Calculated properties

## Mg₂SiO₄ (dimagnesium silicate) in P3̄m1, substitutional niobium on the magnesium site (site 2 of 2), substituted fraction x = 1/12
optB88-vdW results
M_tot per cell: 3.001 μB
maximum local spin moment: 2.055 μB

## Al1 As1 F1 Na1 O4 in C2/c, neutral vacant fluorine site, simulation box of 32 atoms
HLE16 results
M_tot per cell: 0.998 μB
maximum local spin moment: 0.092 μB

## I4 K2 Na1 Tl1 in P2/m, substitutional tellurium on the iodine site (next to 3 K, 2 Na and 1 Tl), substituted fraction x = 1/16
r2SCAN results
M_tot per cell: 1 μB
maximum local spin moment: 0.429 μB

## Hf1 Nb3 O6 in R3̄, substitutional bromine on the oxygen site (3-fold site), substituted fraction x = 1/24
N12 results
M_tot per cell: 0.996 μB
maximum local spin moment: 0.257 μB

## O6 Ru2 Sr1 in P3̄1m, substitutional osmium on the ruthenium site, substituted fraction x = 1/6
PBEsol results
M_tot per cell: 0.002 μB
maximum local spin moment: 0.986 μB

## Be1 Cr1 S7 Y3 in P6₃, substitutional bromine on the sulfur site (site 2 of 3), substituted fraction x = 1/14
r2SCAN results
remark: not the ground state
M_tot per cell: 7 μB
maximum local spin moment: 3.330 μB

## Cl6 Ir1 K2 Na1 in I4/m, neutral vacant potassium site, simulation box of 30 atoms
optB88-vdW results
M_tot per cell: 0.993 μB
maximum local spin moment: 0.263 μB

## Al4 In1 P5 in I4̄m2, substitutional cadmium on the indium site, substituted fraction x = 1/5
r2SCAN+D3(BJ)-ATM results
remark: doubtful: the moment doesn't fit the electron count, so bands are partly filled on this k-mesh
M_tot per cell: 0.834 μB
maximum local spin moment: 0.066 μB

## Al2PAs in R3, Ge substituting for Al (site 3 of 4), 1 in 16
r2SCAN+rVV10 results
M_tot per cell: 1 μB
maximum local spin moment: 0.113 μB

## Ge2 Si9 Sn1 in R3, substitutional nitrogen on the germanium site (site 2 of 2), substituted fraction x = 1/8
PBEsol results
remark: doubtful
M_tot per cell: 0.487 μB
maximum local spin moment: 0.093 μB

## Ge3 O8 Sn1 in C2, substitutional indium on the germanium site (site 2 of 2), substituted fraction x = 1/6
r2SCAN0 results
M_tot per cell: 1 μB

## K1 S8 V5 in C2/m, neutral vacant sulfur site (site 1 of 4), simulation box of 28 atoms
r2SCAN results
M_tot per cell: 22 μB
maximum local spin moment: 2.271 μB

## Ta₂O₅ (ditantalum pentoxide) in Pmmn, substitutional chromium on the tantalum site, 6.25% Cr-doped
PBEsol results
M_tot per cell: 1 μB

## LaTaO4 in Cmc21, Pd substituting for Ta, 12.5% Pd
HSE06 results
M_tot per cell: 1 μB

## SrTa4O11 in P6322, Pb substituting for Ta (site 2 of 2), 1 in 8
PBEsol results
remark: doubtful: the moment doesn't fit the electron count, so bands are partly filled on this k-mesh
M_tot per cell: 0.809 μB
maximum local spin moment: 0.065 μB

## Cl6 Li1 Rb1 Te1 in P312, neutral lithium self-interstitial, simulation box of 27 atoms
r2SCAN+D4 results
M_tot per cell: 1 μB
maximum local spin moment: 0.140 μB

## Ag2 Ba1 Mg1 O8 V2 in P3̄, substitutional zirconium on the vanadium site, 16.7% Zr-doped
WC results
M_tot per cell: 1 μB
maximum local spin moment: 0.193 μB

## Mn2Cl2BrI in Cm, neutral Br-on-I antisite, 24-atom cell
SOGGA results
M_tot per cell: 0.000 μB
maximum local spin moment: 4.418 μB

## hexagonal WO3 in P6/mmm, Ag substituting for W, 16.7% Ag
r2SCAN results
remark: doubtful: the moment doesn't fit the electron count, so bands are partly filled on this k-mesh
M_tot per cell: 1.222 μB
maximum local spin moment: 0.117 μB

## ferroelectric lithium metatantalate, substitutional tellurium on the tantalum site, 12.5% Te-doped
PBEsol results
remark: doubtful
M_tot per cell: 0.407 μB
maximum local spin moment: 0.065 μB

## Al6 As5 Sb1 in Pm, neutral vacant aluminum site (site 2 of 6), simulation box of 24 atoms
r2SCAN results
remark: doubtful: the moment doesn't fit the electron count, so bands are partly filled on this k-mesh
M_tot per cell: 0.653 μB
maximum local spin moment: 0.084 μB

## F6 Mn2 Sr1 in P3̄1m, neutral lithium at an interstitial site, simulation box of 27 atoms
PBEsol results
remark: doubtful: the moment doesn't fit the electron count, so bands are partly filled on this k-mesh
M_tot per cell: 29.52 μB
maximum local spin moment: 4.343 μB

## Ca4 Ir1 O6 in R3̄c, substitutional bismuth on the iridium site, substituted fraction x = 1/4
TASK results
M_tot per cell: 2 μB
maximum local spin moment: 0.698 μB

## S6 Se4 Sn3 Ti2 in P3m1, neutral vacant sulfur site (site 2 of 6), simulation box of 45 atoms
r2SCAN+D3(BJ) results
remark: doubtful: the moment doesn't fit the electron count, so bands are partly filled on this k-mesh
M_tot per cell: 1.675 μB
maximum local spin moment: 0.542 μB

## In3Ga3As2Sb4 in P3m1, neutral Ga vacancy (site 3 of 3), 36-atom cell
r2SCAN results
remark: doubtful
M_tot per cell: 0.480 μB
maximum local spin moment: 0.071 μB

## rock-salt CrN in Fm-3m, In substituting for Cr, 1 in 16
r2SCAN results
remark: not the ground state; doubtful
M_tot per cell: 42.64 μB

## Ga2 S1 Se1, substitutional arsenic on the sulfur site in a sheet, substituted fraction x = 1/8
PBEsol results
M_tot per cell: 1 μB
maximum local spin moment: 0.223 μB

## B4 magnesium selenide, substitutional platinum on the magnesium site, substituted fraction x = 1/24
PBEsol results
M_tot per cell: 2 μB
maximum local spin moment: 0.816 μB

## Co2 Rh9 Zn1 in P4/mmm, neutral oxygen at an interstitial site, simulation box of 48 atoms
r2SCAN results
remark: doubtful
M_tot per cell: 32.12 μB

## HfS₃ (hafnium trisulphide) in P2₁/m, substitutional lanthanum on the hafnium site, substituted fraction x = 1/8
r2SCAN+D3(BJ)-ATM results
M_tot per cell: 1 μB
maximum local spin moment: 0.079 μB

## zinc-blende lithium chloride, substitutional cadmium on the lithium site, substituted fraction x = 1/27
PBEsol results
M_tot per cell: 1 μB
maximum local spin moment: 0.333 μB

## K₂PdF₆ (potassium hexafluoropalladate(IV)) in P3̄m1, neutral vacant potassium site, simulation box of 27 atoms
LDA results
M_tot per cell: 1 μB
maximum local spin moment: 0.126 μB